Simulation summary

With DFT-r2SCAN, we obtain for ordered MgSe₀.₇₅Te₀.₂₅ [No. 160] an average electron effective mass of 0.22 m_0.